Calculated properties

Crystal; Symmetry; Case; Method; Density of states within about 0.4 eV of the Fermi level [states/eV per atom]
VW; Pm-3m, cubic; Zr_V, 1 of 16 replaced; HSE06; 0.759